Simulation summary

PET-MAD-S 1.6 (machine-learned potential) gives a substitutional Ag impurity at the Pt site in PdPt6CaSr2B2 [C2/m] (1-in-18 replacement) an energy of substitution of 1.58 eV.